DFT results

formula	symmetry	case	method	remark	result
hexagonal silicon carbide	P6₃mc	Li interstitial at the Si-core 90° basal Shockley partial dislocation, 4H polytype, Burgers vector 1/3⟨1-100⟩, line along ⟨11-20⟩, glide plane (0001), core structure: glide set, with the double-period reconstruction, one defect per 12.3 Å of line	HSE06 on r2SCAN geometries	the same calculation in r2SCAN missed its lab check in Si	binding energy to the dislocation (positive = attractive) at a Fermi level 0.6 eV above the VBM 0.52 eV; binding energy to the dislocation (positive = attractive) at a Fermi level 2.91 eV above the VBM 0.52 eV
cubic silicon	Fd3̄m	Na_i at the interstitial-type Frank partial, Burgers vector 1/3⟨111⟩, line along ⟨110⟩, fault plane (111), core structure: 5/7 ring, with every atom fourfold, one defect per 15.4 Å of line	HSE06 on r2SCAN geometries	the same calculation in r2SCAN missed its lab check	binding energy to the dislocation (positive = attractive) at a Fermi level 0.19 eV above the VBM 1.09 eV; binding energy to the dislocation (positive = attractive) at a Fermi level 0.8 eV above the VBM 1.09 eV
cubic gallium arsenide	F4̄3m	interstitial F at the perfect screw dislocation, Burgers vector 1/2⟨110⟩, line along ⟨110⟩, core structure: glide set, reconstructed with a double period, one defect per 16.0 Å of line	r²SCAN	this method missed its lab check in Si	dislocation binding energy with the Fermi level at the middle of the band gap, positive if attractive, defect charge -1 in the bulk and +1 at the dislocation core 1.82 eV